Computed values

Q: What does revTPSS give for a sheet of ZrPtSe2Te2 (+1.5% biaxial strain in its plane) (remark: doubtful)?
A: The electron affinity χ is 4.54 eV.

Q: What does DFT-r2SCAN give for a 2D sheet of ordered Hf0.5Zr0.5Se3 (strained +2% along both in-plane axes) (remark: doubtful)?
A: The electron affinity χ is 4.88 eV.

Task: estimate the DFT-PBEsol result for a sheet of CuInP2Se6 (+2% uniaxial strain along a shortest lattice vector, other dimensions held).
Answer: electron affinity χ 4.59 eV

Task: estimate the DFT-r2SCAN result for a sheet of SnSSe (remark: doubtful).
Answer: electron affinity χ 5.84 eV